r²SCAN+rVV10 run on B2 yttrium monoantimonide finished: formation energy = -0.97 eV per atom; vs experiment: YSb (NaCl type, Fm-3m): formation enthalpy -53 kcal/mol
r2SCAN run on TaNb4Al (space group C2/m) finished: formation energy = -0.08 eV per atom
r²SCAN+U run on F4MoTl (space group #15) finished: formation energy = -2.55 eV per atom
r²SCAN+U run on YMO (space group #14) finished: formation energy = -2.96 eV per atom
r2SCAN run on magnesium gallium oxide (space group #8) finished: formation energy = -2.38 eV per atom
r2SCAN run on ZrV2Mo (space group Immm) finished: formation energy = 0.09 eV per atom
r2SCAN run on Ga4InZn2 (space group #71) finished: formation energy = 0.09 eV per atom
r²SCAN+rVV10 run on C16H10Br2F4N2 (space group #2) finished: formation energy = -0.23 eV per atom
r2SCAN run on O3OsSr (space group #12) finished: formation energy = -2.00 eV per atom
r2SCAN run on C15 titanium diberyllide finished: formation energy = -0.25 eV per atom
r²SCAN+rVV10 run on CuRb2Se4V (space group #70) finished: formation energy = -1.06 eV per atom
r²SCAN+rVV10 run on C12H19BO3 (space group #2) finished: formation energy = -0.35 eV per atom
r2SCAN run on CuScSi (space group #62) finished: formation energy = -0.69 eV per atom
r²SCAN+U run on O8P2Rb2V (space group #62) finished: formation energy = -2.56 eV per atom
r2SCAN run on CoGe8Y4 (space group #25) finished: formation energy = -0.65 eV per atom
r²SCAN+U run on FeIrO5 (space group #2) finished: formation energy = -0.90 eV per atom